{"formula": "AlMnAg2S4", "sg": "#82", "xc": "r2SCAN", "magnetisation μ0M [T]": 0.27, "spin polarization at the Fermi level [%]": 100}